Simulation summary

Within optB88-vdW, Sn$_2$Cd$_4$Se$_3$Te$_3$ [Cm] is found to have a m$_h$* (harmonic average over directions) of 0.537 m_0.